| formula | space group | theory | volume [Å³/atom] |
|---|---|---|---|
| DyPaNi₂B₈ | I4/mmm | r2SCAN meta-GGA | 10 |
| Ni₂TaBO₆ | Pnma | r2SCAN+U | 10 |